* hexagonal PrGa<sub>2</sub> in P6/mmm: DFT-r2SCAN elastic constant (C11) 179 GPa, elastic constant (C12) 44.3 GPa, elastic constant (C13) 34.5 GPa, elastic constant (C33) 119 GPa, elastic constant (C44) 60.1 GPa
* monoclinic FeCo<sub>4</sub>Ge in C2/m: DFT-r2SCAN mean Bader basin volume (Fe) 10.6 Å³, mean Bader basin volume (Co) 11.2 Å³, mean Bader basin volume (Ge) 13.3 Å³
* orthorhombic LiTl<sub>3</sub>F<sub>4</sub> in Pmn2<sub>1</sub>: DFT-r2SCAN field gradient Vzz (Li) 0.066 ×10²¹ V/m², field gradient's asymmetry (Li) 0.65, quadrupole coupling size (Li) 0.064 MHz, highest NQR line (Li) 0.034 MHz
* orthorhombic Ca<sub>3</sub>MnO<sub>4</sub> in Pmmm: r2SCAN+U shifted to the HSE06 gap refractive index at 589 nm (along a) 1.91, refractive index at 589 nm (along b) 1.92, refractive index at 589 nm (along c) 1.91